antiperovskite SnCa3O, +2.25% shear strain between [001] and [110] by LDA -> theoretical electronic band gap 0.0 eV
CuAu-ordered Ga2SbAs (space group P-4m2) by PBE+D3+SOC -> theoretical electronic band gap 0.0 eV [observed: GaAs0.5Sb0.5 (alloy, F-43m): band gap = 0.81 eV]
α-tungsten(VI) oxide (space group P4/nmm), +4.5% shear strain between [001] and [110] by HSE06@PBE -> theoretical electronic band gap 2.2 eV [observed: unstrained WO3 (P21/c): band gap = 2.7 eV]
HfCl3 (space group R-3) by rev-vdW-DF2 -> theoretical electronic band gap 0.0 eV
Mg2H2GeO5 (space group Imm2), +1.5% shear strain between [010] and [001] by PBEsol -> theoretical electronic band gap 3.7 eV
B1 cesium bromide by HSE06@PBE -> theoretical electronic band gap 5.6 eV [observed: CsBr (CsCl type, Pm-3m): band gap = 7.3 eV (mostly low-temperature values)]
YScGaN3 (space group Imm2), on the lattice of YScInN3 by PBEsol -> theoretical electronic band gap 1.1 eV
Y-V-Co-Au compound YVCoAu (space group Amm2), at 10 GPa by rSCAN -> theoretical electronic band gap 0.0 eV